Calculated properties

## CdBeTe$_{2}$ (cadmium beryllium telluride) (space group I-42d)
r²SCAN results
density: 5.55 g/cm³
energy above competing phases: 23 meV/atom
cohesive energy: 2.85 eV/atom

## Mg$_{4}$(CN$_{2}$)$_{3}$Cl$_{2}$ (space group P-3m1)
r²SCAN+rVV10 results
volume: 12.9 Å³ per atom